[HISS] oxygen vacancy with incorporated sulfur near the interface between amorphous HfO2 and the amorphous InGa3Zn2O8 beneath it, at a depth of 0.2 Å in amorphous HfO2 from interface 1 (remark: one site in one model; shallow levels aren't counted; the passivant doesn't stay bonded at the defect; the defect moves or rebonds away from this site; includes a wider rearrangement of the stack; a more oxidized form may be more stable): thermodynamically stable charge state with EF at the valence band maximum of amorphous InGa3Zn2O8 = 6 e